DFT results

At the PET-OMat-S (machine-learned potential) level, Cs4Sb3As3 in Cm shows an elastic Debye temperature of 103.9 K.
At the PBE+D3(BJ) level, Se-site As (As<sub>Se</sub>) (site 2 of 3) in trigonal ordered TiS<sub>0.5</sub>Se<sub>1.5</sub> in P3m1, trigonal (1 in 12) shows a density of states within about 0.4 eV of the Fermi level of 0.352 states/eV per atom.
According to LDA, the (010) face of MnP-type PdSn (7.9 Å film) has a computed band gap of 0.0 eV. Experiment gives bulk PdSn (B31, Pnma) a band gap of 0 eV (a metal, no gap).
According to PBEsol, the (101) face of theta-Al<sub>2</sub>Cu (3.8 Å film) has a work function of 4.5 eV.
According to r2SCAN, Mg-site Cu (Cu<sub>Mg</sub>) in perovskite KMgF<sub>3</sub> in Pm-3m, cubic (1 in 8) has a computed widest gap near the Fermi level of 4.932 eV and a computed gap between filled and empty levels of 0.000 eV.
At the PBE level, the (0001) face of hcp Ti (9.2 Å film) shows a density of states within about 0.2 eV of the Fermi level of 1.669 states/eV per atom.
According to MACE-MPA-0+D3(BJ) (machine-learned potential), the (110) surface of ZrPdSn in F-43m (11.2 Å film) has a surface energy of 1.9 J/m2.
According to LDA, Se-site Bi (Bi<sub>Se</sub>) (site 1 of 3) in trigonal NbWSSe<sub>3</sub> in P3m1, trigonal (1 in 12) has a density of states within about 0.4 eV of the Fermi level of 0.332 states/eV per atom.